DFT-r2SCAN run on ordered LaTe0.25S0.75 (P63/mmc) finished: atomic volume = 28 Å³ per atom